{"compound": "Pd7InBi2Te2", "space_group": "I4/mmm, No. 139", "method": "DFT (r2SCAN)", "5p-projected electron count per Te site in the occupied bands": 4.1, "normalized first moment of the occupied Te 5p projected density of states about E_F [eV]": -3.41}
{"compound": "LiHgI", "space_group": "Cmcm", "method": "r2SCAN+rVV10", "5d-projected electron count per Hg site in the occupied bands": 10, "DOS-weighted average of E − E_VBM over occupied Hg 5d states [eV]": -5.65, "5p-projected electron count per I site in the occupied bands": 5.7, "DOS-weighted average of E − E_VBM over occupied I 5p states [eV]": -2.34}
{"compound": "LaMgAuZn", "space_group": "F-43m, No. 216", "method": "DFT (r2SCAN)", "3d-projected electron count per Zn site in the occupied bands": 10, "normalized first moment of the occupied Zn 3d projected density of states about E_F [eV]": -7.30}
{"compound": "Ba6P2N", "space_group": "P21/c", "method": "r2SCAN+rVV10", "5p-projected electron count per Ba site in the occupied bands": 6.0, "DOS-weighted average of E − E_VBM over occupied Ba 5p states [eV]": -14.15, "3p-projected electron count per P site in the occupied bands": 4.8, "DOS-weighted average of E − E_VBM over occupied P 3p states [eV]": -2.08, "2p-projected electron count per N site in the occupied bands": 4.7, "DOS-weighted average of E − E_VBM over occupied N 2p states [eV]": -2.08}
{"compound": "C6H14Cl2N8Sn", "space_group": "P21/c", "method": "r2SCAN+rVV10", "2p-projected electron count per N site in the occupied bands": 3.5, "DOS-weighted average of E − E_VBM over occupied N 2p states [eV]": -4.75, "1s-projected electron count per H site in the occupied bands": 0.7, "DOS-weighted average of E − E_VBM over occupied H 1s states [eV]": -6.41, "3p-projected electron count per Cl site in the occupied bands": 5.6, "DOS-weighted average of E − E_VBM over occupied Cl 3p states [eV]": -1.11}
{"compound": "Pd5Ag2Bi2", "space_group": "C2/m", "method": "DFT (r2SCAN)", "4d-projected electron count per Pd site in the occupied bands": 9.4, "normalized first moment of the occupied Pd 4d projected density of states about E_F [eV]": -2.49, "4d-projected electron count per Ag site in the occupied bands": 9.9, "normalized first moment of the occupied Ag 4d projected density of states about E_F [eV]": -4.54, "6s-projected electron count per Bi site in the occupied bands": 1.8, "normalized first moment of the occupied Bi 6s projected density of states about E_F [eV]": -11.00}
{"compound": "Ba3Sn4P6", "space_group": "P21/m", "method": "r2SCAN+rVV10", "5p-projected electron count per Ba site in the occupied bands": 6.0, "DOS-weighted average of E − E_VBM over occupied Ba 5p states [eV]": -13.43, "5s-projected electron count per Sn site in the occupied bands": 1.3, "DOS-weighted average of E − E_VBM over occupied Sn 5s states [eV]": -8.00, "5p-projected electron count per Sn site in the occupied bands": 2.4, "3p-projected electron count per P site in the occupied bands": 4.2}
{"compound": "TlNpSe2F", "space_group": "P21/m, No. 11", "method": "r2SCAN+rVV10", "5f-projected electron count per Np site in the occupied bands": 3.9, "DOS-weighted average of E − E_VBM over occupied Np 5f states [eV]": -0.81, "4p-projected electron count per Se site in the occupied bands": 4.4, "DOS-weighted average of E − E_VBM over occupied Se 4p states [eV]": -1.67, "2p-projected electron count per F site in the occupied bands": 5.4, "DOS-weighted average of E − E_VBM over occupied F 2p states [eV]": -5.11}